With DFT-HSE06, we obtain for a Sb_Hf center in SrHfO3 (R-3c) (1 out of 6) a substitution energy of 8.25 eV.

Calculations on In substituting for Mg in Mg2Pt9Ag (P4/mmm) (1 in 8) with SevenNet-l3i5 (machine-learned potential) yield a substitution energy of 0.77 eV.

With r2SCAN+rVV10, we obtain for Pt substituting for Ni in Ta2Rh5Ni (Pbam) (1 in 4) a substitution energy of -0.71 eV.

With DFT-r2SCAN, we obtain for an In_Zn center (site 1 of 2) in Au8AgZn5 (I-4) (1 out of 10) (remark: doubtful) a substitution energy of 0.21 eV.

Calculations on Hf substituting for Ti in ZrTi2N (Cmmm) (1 in 18) with DFT-r2SCAN yield a substitution energy of 0.25 eV.

Calculations on a Sn_Pb center (site 1 of 8) in ordered PbS0.375Se0.375Te0.25 (Pm) (1 out of 16) with DFT-PBEsol yield a substitution energy of 0.23 eV.

With DFT-PBEsol, we obtain for a S_N center (next to 4 Al) in ordered Sc0.4Al0.6N (Imm2) (1 out of 25) a substitution energy of 1.57 eV.

Calculations on a Zn_Ga center in ordered Ga0.25Al0.75As0.5Sb0.5 (P-4m2) (1 out of 4) with DFT-r2SCAN yield a substitution energy of 0.56 eV.